| crystal | system | functional | remark | result |
|---|---|---|---|---|
| the reaction CoCp(CO)* → Co(Cp)* + CO* on Co/Si-terminated CoSi2(110) | - | harmonic transition-state theory on optB88-vdW//rev-vdW-DF2 | the same calculation in rev-vdW-DF2 missed its lab check on barriers | log10 of the rate constant of the forward reaction in s⁻¹ at 200 °C 7.0; log10 of the rate constant of the forward reaction in s⁻¹ at 300 °C 8.0; log10 of the rate constant of the forward reaction in s⁻¹ at 400 °C 8.8; log10(k_rev/s⁻¹) at 300 °C, per site at unit coverages 5.2 |
| reaction Ti(N(CH3)2)2Cl2* + SiCl3* → Ti(N(CH3)2)2Cl* + SiCl4* on Si-terminated C54-TiSi2(111) | - | harmonic transition-state theory on RPBE//rev-vdW-DF2 | further bonds break past the saddle | log10 of the forward rate constant in s⁻¹ at 200 °C, per site at unit coverages -4.3; log10 of the forward rate constant in s⁻¹ at 300 °C, per site at unit coverages -1.1; log10 of the forward rate constant in s⁻¹ at 400 °C, per site at unit coverages 1.1; log10(k_rev/s⁻¹) at 300 °C, per site at unit coverages 2.5 |
| bond-breaking step that turns adsorbed CHNH2 into adsorbed CNH2 plus hydrogen adatom on Ni/Si-terminated NiSi(111) | - | harmonic transition-state theory on r2SCAN+rVV10//rev-vdW-DF2 | the same calculation in rev-vdW-DF2 missed its lab check on barriers | log10 of the rate constant of the forward reaction in s⁻¹ at 200 °C 0.0; log10 of the rate constant of the forward reaction in s⁻¹ at 300 °C 2.5; log10 of the rate constant of the forward reaction in s⁻¹ at 400 °C 4.3; log10(k_rev/s⁻¹) at 300 °C, per site at unit coverages 3.7 |
| bond-breaking step that turns adsorbed CH3CHCH into adsorbed CH3CCH plus hydrogen adatom on Co/Si-terminated CoSi(100) | - | harmonic transition-state theory on rev-vdW-DF2 | this method missed its lab check on barriers; a much lower path may exist | log10 of the rate constant of the forward reaction in s⁻¹ at 200 °C 0.1; log10 of the rate constant of the forward reaction in s⁻¹ at 300 °C 2.4; log10 of the rate constant of the forward reaction in s⁻¹ at 400 °C 4.0; log10(k_rev/s⁻¹) at 300 °C, per site at unit coverages 8.1 |
| bond-breaking step that turns adsorbed CHNH into adsorbed HCN plus hydrogen adatom on Al/Ni-terminated NiAl(110) | - | harmonic transition-state theory on r2SCAN+rVV10//rev-vdW-DF2 | the same calculation in rev-vdW-DF2 missed its lab check on barriers | log10 of the rate constant of the forward reaction in s⁻¹ at 200 °C -0.7; log10 of the rate constant of the forward reaction in s⁻¹ at 300 °C 1.8; log10 of the rate constant of the forward reaction in s⁻¹ at 400 °C 3.5; log10(k_rev/s⁻¹) at 300 °C, per site at unit coverages 1.0 |
| reaction Al(Me-amd)I* → AlI* + Me-amd* on Al-terminated θ-CuAl2(001) | Me-amd: N,N'-dimethylacetamidinate | harmonic transition-state theory on optB88-vdW//rev-vdW-DF2 | the same calculation in rev-vdW-DF2 missed its lab check on barriers | log10 of the rate constant of the forward reaction in s⁻¹ at 200 °C 8.3; log10 of the rate constant of the forward reaction in s⁻¹ at 300 °C 9.3; log10 of the rate constant of the forward reaction in s⁻¹ at 400 °C 10.0; log10(k_rev/s⁻¹) at 300 °C, per site at unit coverages 10.4 |
| reaction Si(CH3)(N(C(CH3)(NCH3))(CH3))* → SiN(C(CH3)(NCH3))(CH3)* + CH3* on Ru(0001) | - | harmonic transition-state theory on optB88-vdW//rev-vdW-DF2 | the same calculation in rev-vdW-DF2 missed its lab check on barriers | log10 of the rate constant of the forward reaction in s⁻¹ at 200 °C -0.6; log10 of the rate constant of the forward reaction in s⁻¹ at 300 °C 1.8; log10 of the rate constant of the forward reaction in s⁻¹ at 400 °C 3.4; log10(k_rev/s⁻¹) at 300 °C, per site at unit coverages 5.3 |
| SiH3OH(a) → SiH2OH(a) + H(a) on the Mo(321) facet | - | harmonic transition-state theory on optB88-vdW//rev-vdW-DF2 | the same calculation in rev-vdW-DF2 missed its lab check on barriers; it probably has a faster way to split | log10 of the rate constant of the forward reaction in s⁻¹ at 200 °C 12.8; log10 of the rate constant of the forward reaction in s⁻¹ at 300 °C 13.0; log10 of the rate constant of the forward reaction in s⁻¹ at 400 °C 13.1; log10(k_rev/s⁻¹) at 300 °C, per site at unit coverages 3.6; log10 of the reactive uptake coefficient per gas-surface collision at T = 300 °C 0.0 |